Simulation summary

BLYP gives NbNi2 (I4/mmm) a bulk modulus of 172 GPa.

rev-vdW-DF2 predicts that Br6SrTi (R-3m) has a lowest zone-center optical phonon frequency (negative if imaginary) of -32.55 1/cm.